AM05 run on Ti4AuZnC2 [P-6m2] finished: energy of formation = -0.6 eV per atom
DFT (r2SCAN) run on Cu2Bi2O2SSe [P4mm] (remark: doubtful: it includes the strain energy of another functional's geometry) finished: energy of formation = -0.8 eV per atom
DFT-PBEsol run on Rb2AuBr [R3m] finished: energy of formation = -0.9 eV per atom
hybrid DFT (HSE06) run on YBiO3 [R3c] finished: energy of formation = -2.4 eV per atom
vdW-DF-cx run on MgCd4Se5 [R3m] (remark: doubtful: it includes the strain energy of another functional's geometry) finished: energy of formation = -0.7 eV per atom
OFR2 run on Zr4PtGe [I422] finished: energy of formation = -0.7 eV per atom
DFT (LDA) run on CdHg2SSe2 [Cmc21] (remark: doubtful: it includes the strain energy of another functional's geometry) finished: energy of formation = -0.3 eV per atom
RPA@r2SCAN run on KTlO2 [R3m] finished: energy of formation = -1.2 eV per atom
PET-OMAD-S (machine-learned potential) run on Y4Si2N [I4/mmm] finished: energy of formation = -1.0 eV per atom
BEEF-vdW run on MgCd4Te5 [Imm2] finished: energy of formation = -0.5 eV per atom
MACE-MPA-0 (machine-learned potential) run on PbSn4Te5 [R-3m] finished: energy of formation = -0.3 eV per atom
r2SCAN+rVV10 run on K2CaCdP2 [P-4m2] (remark: doubtful: it includes the strain energy of another functional's geometry) finished: energy of formation = -0.8 eV per atom
DFT-PBEsol run on BaMoSe4 [I41/a] finished: energy of formation = -0.8 eV per atom
DFT-PBEsol run on LaSnN [P4/nmm] finished: energy of formation = -0.7 eV per atom
DFT-PBEsol run on Al3PAsSb [C222] finished: energy of formation = -0.3 eV per atom
DFT (r2SCAN) run on MgAl2Se4 [P-42m] finished: energy of formation = -1.2 eV per atom
DFT-PBEsol run on MgSm2Y [P4mm] finished: energy of formation = 0.0 eV per atom
DFT (LDA) run on Mg2PbSnS4 [P2/m] (remark: doubtful: it includes the strain energy of another functional's geometry) finished: energy of formation = -1.0 eV per atom
DFT (r2SCAN) run on HfGeO4 [I41/a] (remark: doubtful: it includes the strain energy of another functional's geometry) finished: energy of formation = -2.9 eV per atom
vdW-DF-C09 run on VCrSe2 [P-4m2] (remark: doubtful: it includes the strain energy of another functional's geometry) finished: energy of formation = -0.4 eV per atom
SevenNet-l3i5 (machine-learned potential) run on Ag2B2Te3Se [C2] finished: energy of formation = 0.1 eV per atom
mBEEF run on Ti2NbCu6 [P6/mmm] finished: energy of formation = -0.1 eV per atom
DFT-PBEsol run on CsRbCa2Sb2 [P4mm] finished: energy of formation = -0.8 eV per atom
mBEEF run on Be2Si2PSb3 [C2] finished: energy of formation = 0.0 eV per atom
DFT-PBEsol run on Ti6IrSb [Pm-3] finished: energy of formation = -0.5 eV per atom
hybrid DFT (HSE06) run on HfTi3N4 [Pmmm] (remark: doubtful: it includes the strain energy of another functional's geometry) finished: energy of formation = -1.8 eV per atom
PET-OMat-S (machine-learned potential) run on Rb3InH6 [Fm-3m] finished: energy of formation = -0.1 eV per atom
DFT (LDA) run on GeSiS4 [I-4] (remark: doubtful: it includes the strain energy of another functional's geometry) finished: energy of formation = -0.6 eV per atom
DFT (r2SCAN) run on MgLaIr2Ge2 [P-3m1] finished: energy of formation = -0.7 eV per atom
hybrid DFT (HSE06) run on Mo2Ru [P-3m1] finished: energy of formation = 0.2 eV per atom
PET-MAD-S 1.6 (machine-learned potential) run on ZnPb4SSe4 [Imm2] finished: energy of formation = -0.6 eV per atom
PET-MAD-S 1.6 (machine-learned potential) run on Hf2NbN3 [Immm] finished: energy of formation = -1.7 eV per atom